Calculated properties

Na2Li2HfO4 (C2/m)
functional: GGA-PBEsol
E_f: -2.36 eV/atom

LaAuIn5 (P4/mmm)
functional: SCAN
E_f: -0.51 eV/atom

Mg3ZnZr4Bi4 (I4mm)
functional: LDA
remark: doubtful: it includes the strain energy of another functional's geometry
E_f: -0.39 eV/atom

ZnSiSe3 (R-3, #148)
functional: HSE
E_f: -0.45 eV/atom

Cs2ZnCl5 (P4/mmm, #123)
functional: r²SCAN
E_f: -1.60 eV/atom

LaWN3 (Pm)
functional: GGA-PBEsol
E_f: -1.12 eV/atom

LaScCN2O2 (P3m1, #156)
functional: GGA-PBEsol
E_f: -2.09 eV/atom

ZrAuCu (P-6m2)
functional: MACE-MPA-0 (machine-learned potential)
E_f: -0.37 eV/atom

Sn4SiGe5 (R3m, #160)
functional: r²SCAN
E_f: 0.07 eV/atom

In2Al3As5 (I-4m2)
functional: PET-OMAD-S (machine-learned potential)
E_f: -0.33 eV/atom

TiVC2 (R3m, #160)
functional: RPA@r2SCAN
E_f: -0.50 eV/atom

BaInFeF6 (P3m1, #156)
functional: GGA-PBEsol
E_f: -2.61 eV/atom

LuTaP2 (P63/mmc, #194)
functional: r²SCAN
E_f: -1.24 eV/atom

In2Al3AsSb4 (R3m, #160)
functional: LDA
remark: doubtful: it includes the strain energy of another functional's geometry
E_f: -0.12 eV/atom

La4Ag2O (I4/mmm)
functional: r²SCAN
E_f: -0.99 eV/atom

SnSe (P3m1, #156)
functional: optB88-vdW
remark: doubtful: it relaxed to a cell whose proportions differ from the given one's by over 8%
E_f: -0.45 eV/atom
measured: SnSe (Pnma): formation enthalpy = -94.1 kJ/mol (298 K)